rhombohedral Na2Li2OSe (R3m); r2SCAN meta-GGA (remark: doubtful); direction-averaged hole mass mh (harmonic mean) 0.773 m₀
In4Se3S (P3m1), +1.5% biaxial strain in the (0001) plane; PBE+D3(BJ) (remark: doubtful: the gap is so narrow that the bands may be inverted); direction-averaged hole mass mh (harmonic mean) 0.087 m₀
orthorhombic RbPbI2Br (Pmmm), P = 4 GPa; DFT-LDA; direction-averaged hole mass mh (harmonic mean) 0.221 m₀
tetragonal Ga2AlP2As (I-4m2); GGA-PBEsol; direction-averaged hole mass mh (harmonic mean) 0.211 m₀; shear modulus (VRH average) 47.18 GPa; aggregate Young's modulus Y (VRH) 118.4 GPa; C11 153.2 GPa; C12 30.40 GPa